An ultrathin sheet of carbon (C) was studied in AM05, where its softest optical mode frequency at q = 0 (negative if unstable) equals 815.3 1/cm.
Within HSE06@PBE, As2O5 (Fdd2) (-1.2% biaxial strain in the (100) plane) is found to have a calculated band gap of 4.05 eV.